Simulation summary

Within RPBE, the Co–vacancy pair moving on the W sublattice in wolfram in Im-3m (path: the lowest for long-range travel) (remark: the same calculation in PBEsol missed its lab check) is found to have a volume of migration, defined as +∂E_m/∂p of -0.1 Å³, a biaxial strain sensitivity of the activation energy for migration, (110) plane, tension positive, signed minimum over orientations of -53 meV/%, a dE_m/dε for in-plane biaxial strain, (110) plane (ε > 0 in tension, max. over orientations) of 51 meV/%, a minimum strain derivative of the migration barrier over orientations, uniaxial stress along [100] (tensile strain positive) of -4 meV/% and a maximum strain derivative of the migration barrier over orientations, uniaxial stress along [100] (tensile strain positive) of 3 meV/%.